## 43.4SnO2-42.3ZnO-14.3Ga2O3 glass (mol%)
r2SCAN+rVV10 results
remark: a learned potential made the glass
density: 6.083 g/cm3
Young's modulus E: 109.846 GPa
⟨CN_cation⟩: 5.075
mean bond length ⟨d⟩: 2.008 Å
E_form: -1.770 eV per atom

## non-crystalline Co68Nb18Hf14
r²SCAN results
remark: a learned potential made the glass; some cells are partly ordered
density: 10.1 g/cm3

## amorphous Ta51Nb40Bi9 oxide
r2SCAN+rVV10 results
remark: a learned potential made the glass
density: 5.919 g/cm3
Young's modulus E: 63.481 GPa
⟨CN_cation⟩: 5.483
mean bond length ⟨d⟩: 1.981 Å
E_form: -2.825 eV per atom

## Ge20Sb20Sn13S47 glass
r2SCAN+rVV10 results
remark: a learned potential made the glass
density: 4.362 g/cm3
Young's modulus E: 27.947 GPa
average coordination number: 2.850
mean bond length ⟨d⟩: 2.526 Å
E_form: -0.203 eV per atom

## Hf0.54Zr0.46O0.8N0.8 glass
r2SCAN+rVV10 results
remark: a learned potential made the glass
density: 8.06 g/cm3

## Sb43Ag7Se50 glass
r2SCAN+rVV10 results
remark: a learned potential made the glass
density: 5.54 g/cm3

## 52HfO2-32SiO2-16SrO glass (mol%)
r2SCAN+rVV10 results
remark: a learned potential made the glass
density: 6.15 g/cm3

## Sb57Se43 glass
r2SCAN+rVV10 results
remark: a learned potential made the glass
density: 5.586 g/cm3
Young's modulus E: 24.597 GPa
average coordination number: 2.737
mean bond length ⟨d⟩: 2.739 Å
E_form: -0.084 eV per atom

## 30.5Sc2O3-47.3HfO2-22.1Al2O3 glass (mol%)
r2SCAN+rVV10 results
remark: a learned potential made the glass
density: 5.758 g/cm3
Young's modulus E: 142.548 GPa
⟨CN_cation⟩: 5.699
mean bond length ⟨d⟩: 2.038 Å
E_form: -3.617 eV per atom

## Sb17Ga7Se76 glass
r2SCAN+rVV10 results
remark: a learned potential made the glass
density: 4.78 g/cm3

## 66.7HfO2-24.7Nb2O5-8.7Ta2O5 glass (mol%)
r2SCAN+rVV10 results
remark: a learned potential made the glass
density: 6.83 g/cm3

## amorphous Sb16Te76Se8
r2SCAN+rVV10 results
remark: a learned potential made the glass
density: 5.81 g/cm3

## Si36As28Se36 glass
r2SCAN+rVV10 results
remark: a learned potential made the glass
density: 3.59 g/cm3

## 57Ta2O5-43Bi2O3 glass (mol%)
r2SCAN+rVV10 results
remark: a learned potential made the glass
density: 8.29 g/cm3

## As31Se58Te11 glass
r2SCAN+rVV10 results
remark: a learned potential made the glass
density: 4.580 g/cm3
Young's modulus E: 14.367 GPa
average coordination number: 2.323
mean bond length ⟨d⟩: 2.460 Å
E_form: -0.005 eV per atom

## 56.4ZnO-21.3SiO2-16SnO2-6.4In2O3 glass (mol%)
r2SCAN+rVV10 results
remark: a learned potential made the glass
density: 5.305 g/cm3
Young's modulus E: 96.907 GPa
⟨CN_cation⟩: 4.655
mean bond length ⟨d⟩: 1.972 Å
E_form: -1.985 eV per atom

## amorphous Al30Si30Mg26P14 oxide
r2SCAN+rVV10 results
remark: a learned potential made the glass
density: 2.77 g/cm3

## 46La2O3-23.4ZrO2-17.5HfO2-13.1TiO2 glass (mol%)
r2SCAN+rVV10 results
remark: a learned potential made the glass
density: 6.31 g/cm3

## 86.3SiO2-5.3Na2O-8.4ZrO2 glass (mol%)
r2SCAN+rVV10 results
remark: a learned potential made the glass
density: 2.472 g/cm3
Young's modulus E: 68.512 GPa
⟨CN_cation⟩: 4.244
mean bond length ⟨d⟩: 1.783 Å
E_form: -2.977 eV per atom

## amorphous Zr53Hf40La7 oxynitride with 50% N
r2SCAN+rVV10 results
remark: a learned potential made the glass
density: 7.51 g/cm3

## As30Se39Te31 glass
r2SCAN+rVV10 results
remark: a learned potential made the glass
density: 4.933 g/cm3
Young's modulus E: 17.534 GPa
average coordination number: 2.340
mean bond length ⟨d⟩: 2.543 Å
E_form: 0.031 eV per atom

## Hf0.76Zr0.17Y0.07O0.843N0.748 glass
r2SCAN+rVV10 results
remark: a learned potential made the glass
density: 8.957 g/cm3
Young's modulus E: 160.147 GPa
⟨CN_cation⟩: 5.926
mean bond length ⟨d⟩: 2.155 Å
E_form: -2.753 eV per atom

## amorphous La71Zr29 oxide
r2SCAN+rVV10 results
remark: a learned potential made the glass
density: 6.03 g/cm3

## amorphous Si86Sr14 oxynitride with 71% N
r2SCAN+rVV10 results
remark: a learned potential made the glass
density: 3.139 g/cm3
Young's modulus E: 157.097 GPa
⟨CN_cation⟩: 4.360
mean bond length ⟨d⟩: 1.918 Å
E_form: -1.633 eV per atom